Calculated properties

BiGeTe3 (space group P-31m), at 300 K by r2SCAN+rVV10 => median free path (heat carriers) 45 nm, median speed (heat carriers) 1.4 km/s, median lifetime (heat carriers) 28 ps